Simulation summary

Q: What does phonons alone in r²SCAN, at 300 K give for NaY6Bi2MgTe6 in P3m1, trigonal?
A: The mean free path of electrons at 300 K in r2SCAN is 4.9 nm.

Q: What does DFT (r2SCAN) give for NiPtO2 in R-3m?
A: The volume is 11 Å³/atom.

Q: What does DFT (r2SCAN) give for ZnIr2Se4 in Fd-3m, cubic?
A: The energy of formation is -0.5 eV/atom.

Q: What does DFT (r2SCAN) give for MgVRu2 in Fm-3m, cubic?
A: The computed band gap is 0.0 eV.

Q: What does hybrid DFT (HSE06) give for RbBaSb in Pnma?
A: The computed least direct gap is 1.28 eV and the computed band gap with spin-orbit coupling is 1.24 eV.

Q: What does DFT (r2SCAN) give for Ti2Nb4O in C2/m?
A: The density is 7.37 g/cm³, the energy above competing phases is 64 meV/atom, the cohesive energy is 6.19 eV/atom and the states at Fermi level is 1.05 per eV per atom.

Task: estimate the AMSET (on r²SCAN's bands) result for SnGeS2 in Pmc21 (wavelength: 670, thickness: 2500, diameter: 30, bias: 5, gap: HSE06, bands: semilocal).
Answer: mobility of electrons in the photodiode 82.6 cm²/(V s) and mobility of holes in the photodiode 61.6 cm²/(V s)

Task: estimate the hybrid DFT (HSE06) result for NaAgZnSiS4 in Pc, monoclinic.
Answer: computed least direct gap 3.80 eV

Q: What does r²SCANh give for Fe2GeS4 in I-4, tetragonal?
A: The volume is 21 Å³/atom.

Task: estimate the r²SCAN+U result for PtVO4 in I41md, tetragonal (temperature: 300, grain: 50).
Answer: share of the heat-carrying phonons' scattering that is by four-phonon collisions at 300 K by the Boltzmann equation in r2SCAN+U 3.8 %, free path beyond which half of the heat is carried at 300 K by the Boltzmann equation in r2SCAN+U 97.1 nm and share of the lattice thermal conductivity in r2SCAN+U at 300 K that is left in grains of 50 nm 37 %

Task: estimate the r²SCAN+U result for a (01-12)-oriented AlCrO3 surface in R3c, rhombohedral.
Answer: surface energy 1.8 J/m2

Q: What does r²SCAN+rVV10 give for K3Mo2O7 in I4/mmm, tetragonal?
A: The contrast of the reflectance between polarisations at 633 nm is 13 points.